Calculated properties

We ran DFT-LDA on Sr2TiMnO6 (P4/mmm) (P4/mmm order with 33% unlike pairs) and found that its mass per unit volume is 5.640 g/cc and its mean NN distance is 2.038 Å.
When Bi$_2$ScAlO$_6$ (P4/mmm, tetragonal) (at 8 GPa) is calculated with DFT (PBE) (remark: doubtful), the hole conductivity effective mass (directional harmonic mean) is 1.445 m0.